Simulation summary

| Crystal | Space group | Functional | Result |
|---|---|---|---|
| Sr4Pt2Zn3 | C2/m | r2SCAN | C11 57.1 GPa; C12 28.3 GPa; C13 21.6 GPa; C22 70.3 GPa; C23 19.6 GPa; C33 47.6 GPa |
| monoclinic C16H10ClN3O2Zn | P21/m | r2SCAN+rVV10 | C44 4.2 GPa; C55 15.0 GPa; C66 11.4 GPa; C15 -14.4 GPa; C25 -3.7 GPa; C35 -0.8 GPa |
| ZrH2Te | R3m | r2SCAN | C11 199 GPa; C12 51.2 GPa; C13 32.0 GPa; C33 178 GPa; C44 41.3 GPa; C14 6.3 GPa |
| triclinic C11H10ClCuN3O2 | P-1 | r2SCAN+rVV10 | C44 12.0 GPa; C55 5.0 GPa; C66 10.6 GPa; C14 -1.7 GPa; C15 0.3 GPa; C16 -1.0 GPa |
| Li4ZrF8 | Pnma | r2SCAN | C44 39.2 GPa; C55 34.3 GPa; C66 45.1 GPa |
| monoclinic IrPdZn4 | C2/m | r2SCAN | C44 70.4 GPa; C55 49.9 GPa; C66 38.8 GPa; C15 -10.1 GPa; C25 -12.0 GPa; C35 32.7 GPa |
| monoclinic Y2CoTiO6 | P21/c | r2SCAN+U | C11 295 GPa; C12 138 GPa; C13 120 GPa; C22 320 GPa; C23 146 GPa; C33 249 GPa |
| monoclinic SiP2O7 | P21/c | r2SCAN | C46 10.9 GPa |
| stannite-type Cu2HgSiTe4 | - | r2SCAN+rVV10 | C11 77.7 GPa; C12 46.2 GPa; C13 47.8 GPa; C33 74.4 GPa; C44 33.0 GPa; C66 33.2 GPa |
| orthorhombic PbCdO3 | Pnma | r2SCAN | C11 255 GPa; C12 105 GPa; C13 127 GPa; C22 205 GPa; C23 98.3 GPa; C33 208 GPa |
| rhombohedral ZnS (zinc sulphide) | R3m | r2SCAN | C11 130 GPa; C12 60.0 GPa; C13 45.1 GPa; C33 146 GPa; C44 30.9 GPa; C14 -1.7 GPa |
| IrCuGa3 | C2/m | r2SCAN | C44 36.0 GPa; C55 61.8 GPa; C66 55.8 GPa; C15 27.8 GPa; C25 1.2 GPa; C35 13.4 GPa |
| tetragonal ordered Ba0.75Ca0.25B6 | P4/mmm | r2SCAN | C11 410 GPa; C12 22.1 GPa; C13 22.6 GPa; C33 407 GPa; C44 87.4 GPa; C66 100 GPa |
| cubic HfNiPdZn | F-43m | r2SCAN | C11 191 GPa; C12 154 GPa; C44 58.6 GPa |
| Sr2Pd9Al16 | Immm | r2SCAN | C44 56.5 GPa; C55 65.5 GPa; C66 46.2 GPa |
| tetragonal Ca2La2Ru | P4/mmm | r2SCAN | C11 68.4 GPa; C12 33.9 GPa; C13 18.8 GPa; C33 53.2 GPa; C44 13.2 GPa; C66 22.9 GPa |
| monoclinic Sr2As2O7 (strontium pyroarsenate) | C2/m | r2SCAN | C46 22.9 GPa |
| tetragonal La2Cu2In | P4/mbm | r2SCAN | C11 78.8 GPa; C12 51.1 GPa; C13 53.2 GPa; C33 81.2 GPa; C44 30.9 GPa; C66 27.4 GPa |
| orthorhombic Sc6Pd5Ge | Immm | r2SCAN | C11 169 GPa; C12 96.8 GPa; C13 84.0 GPa; C22 155 GPa; C23 97.5 GPa; C33 162 GPa |
| monoclinic In2MoO4(TeO3)2 | P21/c | r2SCAN+rVV10 | C44 19.9 GPa; C55 32.6 GPa; C66 33.9 GPa; C15 -8.4 GPa; C25 -23.1 GPa; C35 -11.6 GPa |
| rhombohedral BaSrPtSi | R3m | r2SCAN+rVV10 | C11 53.6 GPa; C12 18.6 GPa; C13 6.0 GPa; C33 36.0 GPa; C44 2.1 GPa; C14 1.1 GPa |
| LiNiN | Pmc21 | r2SCAN | C44 4.2 GPa; C55 24.1 GPa; C66 23.1 GPa |
| monoclinic C7H6Br2N4Zn | P21/c | r2SCAN+rVV10 | C44 4.8 GPa; C55 11.1 GPa; C66 5.0 GPa; C15 -3.9 GPa; C25 2.2 GPa; C35 -8.1 GPa |
| ScPd4Au | Cmmm | r2SCAN | C11 215 GPa; C12 144 GPa; C13 128 GPa; C22 215 GPa; C23 135 GPa; C33 221 GPa |
| monoclinic Ca3Mg2In4 | C2/m | r2SCAN | C44 26.4 GPa; C55 25.1 GPa; C66 36.4 GPa; C15 -9.6 GPa; C25 -2.0 GPa; C35 -8.6 GPa |
| orthorhombic Y3Pt2Ga9 | Immm | r2SCAN | C11 178 GPa; C12 59.2 GPa; C13 64.5 GPa; C22 145 GPa; C23 61.5 GPa; C33 204 GPa |
| tetragonal Sr4InS5 | I4 | r2SCAN+rVV10 | C11 109 GPa; C12 30.2 GPa; C13 21.3 GPa; C33 119 GPa; C44 22.1 GPa; C66 31.6 GPa |
| C2H5KN3O4PS | P-1 | r2SCAN+rVV10 | C11 31.0 GPa; C12 18.4 GPa; C13 13.7 GPa; C22 33.7 GPa; C23 14.6 GPa; C33 31.3 GPa |
| cubic LaCu3Co4O12 | Im-3 | r2SCAN+U | C11 453 GPa; C12 133 GPa; C44 117 GPa |
| triclinic C7H8N6O2S | P-1 | r2SCAN+rVV10 | C45 -2.2 GPa; C46 -3.6 GPa; C56 -2.7 GPa |
| rhombohedral Mg3Sb2 (magnesium antimonide) | R-3c | r2SCAN+rVV10 | C11 92.7 GPa; C12 39.1 GPa; C13 16.3 GPa; C33 52.7 GPa; C44 16.5 GPa; C14 3.4 GPa |
| PdBi | P21/c | r2SCAN | C46 -5.0 GPa |